First-principles data

With r2SCAN, we obtain for the (100) surface of SrMnGe in P4/nmm (d_slab = 4.0 Å) a net moment of 1.14 μB per atom.

Calculations on the (001) surface of Cr2Hf2C3 in C2/m (d_slab = 4.8 Å) with HSE06 yield a net moment of 0.64 μB per atom.

Calculations on a substitutional Sb impurity at the As site (next to 4 Y and 2 Zr) in Y3ZrAs4 in Cmmm (1 out of 16) with HISS yield a density of states within about 0.4 eV of the Fermi level of 0.202 states/eV per atom.

Calculations on a neutral vacancy on the Co sublattice (site 4 of 4) in MnCo7 in P4/mmm (simulation box of 32 atoms) with r2SCAN yield a density of states within about 0.4 eV of the Fermi level of 0.685 states/eV per atom, a spin polarisation near the Fermi level of -59.85 %, a net spin moment of the cell of 63.81 μB and a largest spin moment on one atom of 3.620 μB.

Calculations on ZrNb5Au2 in P-4m2 with r2SCAN yield a density of states within about 0.4 eV of the Fermi level of 1.021 states/eV per atom and an energy of mixing from Nb3Au and Zr3Au in the Pm-3n structure of -0.142 meV/atom.

Calculations on the (100) surface of Lu2Cu2In in P4/mbm (d_slab = 7.2 Å) with HSE06 (remark: doubtful) yield a density of states within about 0.2 eV of the Fermi level of 0.638 states/eV per atom.

With PBEsol, we obtain for Sc4CS3 in Cmmm a volume of 16.0 Å³ per atom.

With PET-OMAD-S (machine-learned potential), we obtain for a neutral vacancy on the Al sublattice in Y3Au2Al in P4/mmm (relative to the pure elements, supercell of 24 atoms) a defect formation energy of 1.22 eV.

Calculations on a neutral vacancy on the Ti sublattice in Ti3Cu4Si2 in P-62m (simulation box of 27 atoms) with HSEsol yield a density of states within about 0.4 eV of the Fermi level of 0.376 states/eV per atom.

With BEEF-vdW, we obtain for a neutral vacancy on the As sublattice in AsP3 in R3m (simulation box of 64 atoms) a density of states within about 0.4 eV of the Fermi level of 0.189 states/eV per atom.

With N12, we obtain for Pt substituting for Al in MgAl2O4 in I41/amd (1 in 8) a substitution energy of 8.12 eV.

With HSE12, we obtain for a sheet of MoTe2 in P-6m2 (1 layer) an ionization potential of 5.28 eV. Measurements on MoTe2 (P63/mmc) find an ionisation energy of 4.9 eV ((0001) face, photoemission).

With TASK, we obtain for Ca2La3Ir2 in C2/m a density of states within about 0.2 eV of the Fermi level of 0.683 states/eV per atom.

With r2SCAN, we obtain for Co4CN in Fdd2 a volume of 9.0 Å³ per atom.

Calculations on a neutral Co-on-Sc antisite in ScCoBN in P4/nmm (relative to the pure elements, supercell of 32 atoms) with r2SCAN (remark: doubtful: it includes the strain energy of another functional's geometry) yield a defect formation energy of 4.92 eV.

With optPBE-vdW, we obtain for a substitutional In impurity at the vanadium site in ScVO4 in C2/c (1 out of 4) a net spin moment of the cell of 2 μB and a largest spin moment on one atom of 0.479 μB.